When an O atom (bonded to 1 In, 2 Ga and 1 Zn at 1.92 to 2.15 Å) in amorphous InGaZnO4 (a-InGaZnO4) (defect-free, melt-quenched sample 5) is calculated with r²SCAN (remark: such values missed their lab check; a learned potential made the glass), the ¹⁷O quadrupolar coupling constant C_Q is 1.45 MHz and the EFG asymmetry parameter η is 0.58. We ran r2SCAN on r2SCAN+rVV10 geometries on an F atom (bonded to B, and to Hf of the surface) of intact adsorbed BF3 on a-HfO2 (6.7 OH/nm²) (adsorbate coverage of 0.84 per nm²) (remark: one small patch, and a learned potential made the glass; a bond of the surface opens) and found that its net Bader charge of the fluorine atom in the ground state is -0.83 e, its Bader charge of F with the core hole (hole charge included) is -0.03 e and its Bader electron gain ΔN of the adsorbate in response to core ionization (overestimates the transferred charge) is 0.16.